Computed values

According to r2SCAN+rVV10, the reaction C=C + H2O → C(OH)-CH of one molecule with one C=C bond in amorphous C96H54 (a-C:H, [H] = 36 at.%) (at one 1.34 Å bond picked for a low transition state, with the attacked C bonded to 3 C, and the double bond's other C to 1 H and 2 C at angles of 116° and 128° to the bond, with the molecule beside it, before it reacts) (remark: the glass is a bond-switching model) has a partial charge of the attacked carbon from Bader analysis of 0.04 e, a Bader charge of the double bond's other C of -0.18 e, a Bader charge on the O atom of the molecule of -1.26 e and a Bader charge of the transferred hydrogen of 0.61 e.